{"compound": "the gas-phase reaction GaBr3(PMe3) → GaBr3 + PMe3", "method": "ωB97M(2)//PBE0-D3(BJ)", "remark": "this method missed its lab check", "bond dissociation enthalpy at 298 K [kJ/mol]": 145.0}
{"compound": "one In atom replacing one Si atom 2.7 Å under the Si-terminated (011) face of IrSi", "system": "shortest axis b, longest axis c", "method": "r2SCAN+rVV10 on rescaled rev-vdW-DF2 geometries", "remark": "the same calculation in rev-vdW-DF2 missed its lab check on pure metals", "substitution energy (In taken from gaseous InH3 minus 3/2 H2, Si returned to solid Si) [eV]": -0.15}
{"compound": "neutral Be atom interacting with a neutral Co atom in vacuum", "system": "lowest state identified, spin-unrestricted SCF", "method": "scalar-relativistic r2SCAN", "expectation value of S² (1.4 Å apart)": 0.87, "expectation value of S² (1.5 Å apart)": 0.99, "expectation value of S² (1.6 Å apart)": 1.17}
{"compound": "reaction Ru(tmm)* → Ru(CH2C(CH)CH2)* + H* on Ru/Si-terminated CsCl-type RuSi(110)", "system": "tmm: trimethylenemethane", "method": "optB88-vdW//rev-vdW-DF2", "remark": "this method puts whole depositions too far uphill", "reaction energy (each species adsorbed separately) [eV]": 0.36}
{"compound": "aqueous-phase reaction between SiHF2(SiH3) and H2O2 forming SiHF2(OSiH3) and H2O", "system": "1 M in pure H2O, no dissociation, no explicit solvent waters", "method": "DLPNO-CCSD(T)/CBS//B3LYP-D4 plus ωB97M-V/SMD solvation", "remark": "checked against only a few measurements", "Gibbs energy of reaction at 25 °C [kJ/mol]": -564.0}
{"compound": "gas-phase reaction GeEt3 → GeEt2 + Et", "method": "PBE0-D3(BJ)", "Ge-C distance to the leaving ligand in the reactant [Å]": 1.976, "total Wiberg-Mayer bond order to the leaving ligand": 0.91, "relaxed force constant of the bond that breaks [N/m]": 223, "Bader charge on the leaving ligand in the reactant [e]": -0.36, "electronic dissociation energy to unrelaxed fragments [kJ/mol]": 258}
{"compound": "hydroxylated monoclinic ZrO2 (-111) surface with a bridging OH density of 4.5 nm⁻²", "system": "reaction O-H* + Hf(NMe2)4 → O-Hf(NMe2)3* + HNMe2 (Hf(NMe2)4 = tetrakis(dimethylamido)hafnium) at a full inhibitor layer of butanal (bound by butanal + H* → C4H9O*; 3.0 per nm²), less one molecule per cell,, 1.33 nm² supercell", "method": "r2SCAN+rVV10", "remark": "an unconfirmed saddle", "Bader charge of the reacting H atom at the transition state [e]": 0.56, "Bader charge of the reacting Hf atom at the transition state [e]": 2.57, "Bader charge of the reacting N atom at the transition state [e]": -1.25}
{"compound": "substitutional La_Hf in the Ti3AlC(001)-electrode/a-HfO2/Ti3AlC(001)-electrode stack", "system": "interface 1, 2.7 Å from the electrode's outermost plane, site bonded to 1 Al and 5 O, 7.2×10¹³ /cm²", "method": "HSE06 hybrid DFT", "remark": "one site in one model; run without spin; only its sign was checked against measurements", "shift of the electron barrier (positive if the effective work function rises) [eV]": 0.13}
{"compound": "hexagonal LiPd", "space_group": "P-6m2, no. 187", "method": "LAK", "remark": "not checked against measurements", "product ρλ of resistivity and mean free path (constant mean free path, along a) [×10⁻¹⁶ Ω m²]": 9.38, "product ρλ of resistivity and mean free path (constant mean free path, along c) [×10⁻¹⁶ Ω m²]": 30.9, "product ρλ of resistivity and mean free path (constant mean free path, averaged over directions) [×10⁻¹⁶ Ω m²]": 12.2}
{"compound": "cubic ZnTe", "space_group": "F-43m, no. 216", "system": "N–H complex (N_Te–H_i), charge 0, C3v symmetry, local vibrational mode: the 5th highest of 5, mostly of atoms other than the defect's H and N, in a phonon gap", "method": "r2SCAN meta-GGA", "remark": "its lab check passed, but had no case like this", "harmonic wavenumber [cm-1]": 151}
{"compound": "gas-phase reaction SiCl3(CH2CH2CH3) + Si(NH2)(OSiH3)3 → Si(OSiH3)3(NHSiCl2(CH2CH2CH3)) + HCl", "system": "second reactant: a molecular model of an amino group on oxide; surface modeled: silicon oxynitride", "method": "PW6B95-D3(BJ)//ωB97X-D3(BJ)", "remark": "not checked against measurements", "reaction enthalpy at 298 K [kJ/mol]": 1.2}
{"compound": "the Ti vacancy on Si/Ti-terminated FeB-type TiSi(010)", "system": "ideal cut", "method": "r2SCAN meta-GGA", "remark": "this method missed its lab check on pure metals' adatoms; may include the magnetism of the slab's underside; uses lower magnetic states in which it wasn't relaxed; this ideal face wouldn't be stable in equilibrium", "migration barrier (along [001]) [eV]": 1.69, "activation energy of diffusion, formation plus migration (along [001], stoichiometric crystal at 300 °C) [eV]": 2.17, "migration barrier (across [001]) [eV]": 1.62, "activation energy of diffusion, formation plus migration (across [001], stoichiometric crystal at 300 °C) [eV]": 2.11}
{"compound": "bare TiN(100)", "system": "reaction Ru(chd)(CO)3 → Ru(chd)(CO)2* + CO* (Ru(chd)(CO)3 = tricarbonyl(1,3-cyclohexadiene)ruthenium) at a full inhibitor layer of butylphosphonic acid (bound by BuPO3H2 → PC4H10O3* + ½ H2; 5.6 per nm²), less one molecule per cell,, 1.78 nm² cell, gas at 10 Pa", "method": "transition-state theory on rev-vdW-DF2//r2SCAN+rVV10", "remark": "not checked against measurements; from a constrained structure, not a true saddle; the final products' energy is unknown; with estimated vibrations", "log10 of the net rate per site in s⁻¹, ignoring competing reactions (150 °C)": -54.4, "log10 of the net rate per site in s⁻¹, ignoring competing reactions (250 °C)": -44.5, "log10 of the net rate per site in s⁻¹, ignoring competing reactions (350 °C)": -37.8}
{"compound": "oxygen impurity at a Σ13 (431)/[-111] symmetric tilt grain boundary in face-centered cubic copper", "system": "occupying Cu lattice sites, 3.07 solutes per nm²", "method": "r2SCAN meta-GGA", "shortest O-Cu distance [Å]": 1.95, "Bader charge of the O solute [e]": -1.09, "expansion normal to the boundary, relative to the clean one [Å]": -0.18}
{"compound": "amorphous HfO2", "system": "one N2 molecule, at one cell's lowest site, centred 1.96 Å from the nearest atom of the undisturbed glass, closest contact N to O 2.23 Å", "method": "r2SCAN on r2SCAN+rVV10 geometries", "remark": "not checked against measurements; a learned potential made the glass; for the intact gas, which may also react with the glass", "solution energy (from the free gas, negative if bound) [eV]": 2.04}
{"compound": "TiSi2", "space_group": "Fddd", "system": "S migration by the interstitial mechanism, at rest S takes a site of Si and pushes that atom out, with a the shortest axis and c the longest, in the fastest direction, along [001], under 1 bar of S2, as if the solution stayed dilute and no compound formed", "method": "PBEsol + harmonic transition-state theory on rescaled r2SCAN geometries and vibrations", "remark": "not checked against measurements", "log10 of the permeability in atoms/(m s) (100 °C)": -16.5, "log10 of the permeability in atoms/(m s) (400 °C)": -1.2, "log10 of the permeability in atoms/(m s) (800 °C)": 5.9}